Simulation summary

anion-first Al$_4$AsSb$_3$/AlGaSb$_2$ interface with AlGaSb$_2$ under −1% strain by PBEsol => absolute barrier strain 0.603 %
InP on GaInAs2 at +0.5% strain, cation first by PBEsol => absolute barrier strain 0.423 %
anion-first Al$_3$InAs$_4$/Ge$_7$Sn interface with Ge$_7$Sn under +1% strain by PBEsol => absolute barrier strain 1.09 %
In$_4$PAs$_3$ grown cation layer first on Al$_3$GaSb$_4$ strained by −1%, with Ge–Ge pairs incorporated by PBEsol => absolute barrier strain 0.833 %
GaInPAs on Ga3InAs4 at +0.2% strain, anion first by PBEsol => absolute barrier strain 0.217 %
GaInAs$_2$ grown cation layer first on Ga$_3$InAs$_4$ strained by −1%, with Si–Si pairs incorporated by PBEsol => absolute barrier strain 2.80 %